formula & symmetry & case & functional & remark & energy of formation [eV] \\
\hline
Hf$_{2}$AlN MAX phase & - & neutral interstitial N, 32 atoms per supercell, pure elements as reference & OFR2 & doubtful: it includes the strain energy of another functional's geometry & -0.93 \\
Cu2Si & P-62m & neutral Cu vacancy (12-fold site), 27-atom cell, Si-rich & PBEsol & - & 0.24 \\
tin aluminum oxide (SnAl$_{2}$O$_{4}$) & Ama2 & neutral antisite Sn on the Al sublattice, 42 atoms per supercell, pure elements as reference & PBEsol & - & 5.36 \\
intermetallic Zr$_{2}$IrCo & R$\bar{3}$m & neutral missing Ir atom, 32 atoms per supercell, pure elements as reference & SevenNet-l3i5 (machine-learned potential) & - & 2.36 \\
NaBe4As3 & P4/mmm & neutral H interstitial, 64-atom cell, from the pure elements & PBEsol & - & 2.05 \\
magnesium lanthanum palladium arsenide (MgLa$_{2}$Pd$_{3}$As$_{4}$) & P$\bar{4}$m2 & neutral missing Pd atom (4-fold site), 40 atoms per supercell, pure elements as reference & optB88-vdW & doubtful: it includes the strain energy of another functional's geometry & 1.04 \\
lithium technetium fluoride (LiTcF$_{6}$) & Fm$\bar{3}$m & neutral antisite Li on the Tc sublattice, 32 atoms per supercell, pure elements as reference & r2SCAN & - & 8.87 \\
intermetallic AgSn$_{5}$ & Fmmm & neutral antisite Sn on the Ag sublattice, Sn-rich environment, 24 atoms per supercell & PBEsol & - & 0.46 \\
Y$_{8}$SbTe$_{4}$Se$_{3}$ & R$\bar{3}$m & neutral missing Se atom, 32 atoms per supercell, pure elements as reference & PBEsol & - & 4.43 \\
intermetallic Ca$_{3}$Au$_{2}$Zn$_{9}$ & C2/m & neutral interstitial Au, 28 atoms per supercell, pure elements as reference & PBEsol & - & 0.30 \\
K2Sb2SeTe3 & P1 & neutral H interstitial, 32-atom cell, from the pure elements & r2SCAN & - & 1.13 \\
titanium tin sulfide (TiSn$_{3}$S$_{8}$) & R$\bar{3}$m & neutral missing S atom (next to 2 Sn and 1 Ti), 24 atoms per supercell, pure elements as reference & LDA & doubtful: it includes the strain energy of another functional's geometry & 1.21 \\
In$_{2}$Al$_{3}$BAs$_{6}$ & Cm & neutral missing In atom (site 2 of 2), 36 atoms per supercell, pure elements as reference & HSE06 & doubtful: it includes the strain energy of another functional's geometry & 3.46 \\
Cm$_{3}$CdO$_{4}$ & R$\bar{3}$m & neutral Cm on the Cd site, 32 atoms per supercell, pure elements as reference & r2SCAN & doubtful: it includes the strain energy of another functional's geometry & -3.72 \\
LaRhCuZn & R3m & neutral Cu vacancy, 32-atom cell, from the pure elements & HSE06 & doubtful: it includes the strain energy of another functional's geometry & 0.45 \\
Ca2PtNiN & P4/mmm, tetragonal & neutral Ca antisite on the Pt site (Ca_Pt), 30-atom cell, from the pure elements & PET-OMat-S (machine-learned potential) & - & 2.18 \\
Sn4S5Te3 & Pm & neutral S-on-Te antisite (site 2 of 3), 24-atom cell, from the pure elements & rVV10 & - & -0.71 \\
indium gallium aluminum antimonide (InGa$_{3}$AlSb$_{5}$) & P1 & neutral missing Sb atom (next to 2 Ga and 2 In), 30 atoms per supercell, pure elements as reference & r2SCAN & doubtful: it includes the strain energy of another functional's geometry & 2.54 \\
lanthanum rhodium selenide (LaRh$_{6}$Se$_{8}$) & R$\bar{3}$ & neutral missing Se atom (3-fold site), 30 atoms per supercell, pure elements as reference & r²SCAN+SOC & doubtful: it includes the strain energy of another functional's geometry & 2.19 \\
CdIn$_{2}$GeN$_{4}$ & I$\bar{4}$2m & neutral interstitial Cd, 32 atoms per supercell, pure elements as reference & LDA & doubtful: it includes the strain energy of another functional's geometry & 5.28 \\
Pb4SnZnTe6 & P1 & neutral Pb vacancy (site 3 of 4), 36-atom cell, from the pure elements & r2SCAN & doubtful: it includes the strain energy of another functional's geometry & 1.54 \\
AgCuHgGeSe$_{4}$ & I$\bar{4}$ & neutral missing Se atom, 32 atoms per supercell, pure elements as reference & PBEsol & - & 1.58 \\
intermetallic Ca$_{2}$PtPd$_{3}$Ga$_{4}$ & P$\bar{4}$m2 & neutral antisite Ga on the Pd sublattice (4-fold site), 30 atoms per supercell, pure elements as reference & HSE06 & doubtful: it includes the strain energy of another functional's geometry & 1.40 \\
calcium platinum oxide (CaPt$_{2}$O$_{4}$) & P4$_{2}$/mmc & neutral interstitial N, 28 atoms per supercell, pure elements as reference & HSE06 & doubtful: it includes the strain energy of another functional's geometry & 0.96 \\